Computed values

DFT (PBEsol) predicts that Nb₅W (Cmmm) has a density of states within about 0.4 eV of the Fermi level of 1.181 states/eV per atom.

r²SCAN+D3(BJ)+SOC gives a two-dimensional crystal of RaGa₂Br₆ (R3) (4-layer stack) a cleavage energy of 0.2 J/m².

hybrid DFT (HSE06) predicts that a neutral C vacancy in Zr4InC2S (P-6m2) (32-atom cell) has a density of states within about 0.4 eV of the Fermi level of 0.289 states/eV per atom.

DFT (r2SCAN) gives the (11-20) surface of Ag3Cu (P-6m2) (4.2 Å film) (remark: doubtful) a work function of 4.3 eV.

DFT (r2SCAN) gives the (100) surface plane of CdHgSSe (Pmn2₁) (d_slab = 8.5 Å) a surface energy of 0.3 J/m².

r²SCAN+rVV10 gives a neutral I vacancy (site 2 of 2) in Sn₃Br₂I₄ (P3̄m1) (pure-element reservoirs, 36-atom supercell) a formation energy of 2.7 eV.

DFT (PBEsol) gives Ta2Ir5RuSi4 (I4/mmm) a transverse speed of sound in a polycrystal of 2.920 km/s and an elastic Debye temperature of 406.2 K.

SCAN+rVV10 predicts that LaFeSi₂ (Cmcm) has a density of states within about 0.2 eV of the Fermi level of 0.514 states/eV per atom.

DFT (r2SCAN) gives SrCa₃MgZn₃ (Fmmm) a density of states within about 0.4 eV of the Fermi level of 0.726 states/eV per atom and an energy of mixing from Sr4MgZn3 and Ca4MgZn3 in the I4/mmm structure of 10.63 meV/atom.

DFT (PBEsol) gives the (112̄0) surface plane of Hf₂PtNiSi₂ (R3m) (d_slab = 8.3 Å) an electron affinity of 4.0 eV.

PET-OMAD-S (machine-learned potential) gives RhAsTe (P213) a longitudinal speed of sound in a polycrystal of 4.931 km/s, a transverse speed of sound in a polycrystal of 2.759 km/s and an elastic Debye temperature of 339.5 K.

DFT (r2SCAN) predicts that a (001) slab of NiGaO₃ (~9 Å thick ({0001} of the parent hexagonal lattice), outermost Ga replaced by In) has an electron affinity of 4.0 eV.